Within r2SCAN, a hexagonal RuMoP$_{2}$(11-28) slab (space group P6$_{3}$/mmc) is found to have a work function of 4.78 eV.